First-principles data

According to r²SCAN+rVV10, BeCN2 (P3221) has a volume per atom of 8.5 A^3/atom.

At the PBE level, double perovskite BiCl6Cs2Na shows a ΔEf of -1.66 eV per atom.

At the r2SCAN level, AlKO2 (I-42d) shows an energy required to release solid K2O of 2.34 eV per formula unit.

At the r²SCAN+U level, MnNbSbO6 (Cmmm) shows a maximum local moment m_max of 4.18 μ_B, a magnetization of 0.00 T and a magnetic energy difference ΔE = E_other − EFM (lowest-energy other order) of -6 meV per magnetic atom.